Computed values

formula  symmetry  theory  bulk modulus B [GPa]
Co3Tc  Pm-3m, No. 221  MACE-MPA-0 (machine-learned potential)  207
PtNi4  C2/m  EAM (force field)  197
Y3Th  Pm-3m, No. 221  DFT (r2SCAN)  41
Li9Bi2Sb  Immm, No. 71  BLYP  28
Si7Ge  P-43m, No. 215  GFN1-xTB (tight binding)  82
Na3InCo2O6  C2/m, No. 12  DFT (PBEsol)  128
AuCu2Al  Pmmm, No. 47  MACE-MPA-0 (machine-learned potential)  124
Si5Ge3  P-43m  GFN1-xTB (tight binding)  79